Compound, Symmetry, Case, Theory, Remark, Result
Al2NP, R3m, at 2.5 GPa, GGA-PBEsol, without LO-TO splitting, highest-frequency Γ mode without LO–TO splitting 654 cm-1
Hf3TaS6Te2, C2/m, -, HSE06+D3(BJ), -, DOS within ~0.4 eV of EF 0.285 states/eV per atom
TiS2, R3m, on the lattice of TiSe2, HSE06+D3(BJ), -, calculated smallest direct gap 1.609 eV
TaV2C2, R-3m, -, GGA-PBEsol, -, lowest zone-centre optic mode frequency (negative when imaginary) 170.4 cm-1
Li2SnI6, R-3, -, PET-OMAD-S+D3(BJ) (machine-learned potential), -, incompressibility 22 GPa
Sc4SnTe7, P-3m1, -, HISS, -, calculated band gap 0.85 eV
ZnNaCs2F6, Fm-3m, -, PET-MAD-S 1.6 (machine-learned potential), -, ΔEf -2.66 eV atom⁻¹
AlGa5P4As2, P3m1, +1% uniaxial strain along [11-20], GFN1-xTB (tight binding), without LO-TO splitting, highest-frequency Γ mode without LO–TO splitting 384 cm-1
Ag7Si, Fm-3m, -, GFN1-xTB (tight binding), -, incompressibility 115 GPa
Al4N3P, P-43m, "+2.25% biaxial strain in the (001) plane, other dimensions held", vdW-DF-cx, -, E_strain 12.50 meV/atom; direction-averaged in-plane stress σip (positive for tension) 6.585 GPa
LuCaNO, Pmma, -, r2SCAN+D4, -, ε(0) 15.2
CuZrSn, P63mc, -, WC, -, calculated band gap 0.00 eV